First-principles data

At the DD-RSH-CAM level, a Pt interstitial defect (Pt_i) in triclinic Ge4Se3S [P-1] (an ordered alloy) shows a distance from the Pt atom to its nearest neighbour, S (charge +2) of 2.37 Å and a distance from the Pt atom to its nearest neighbour, S (charge 0) of 2.29 Å.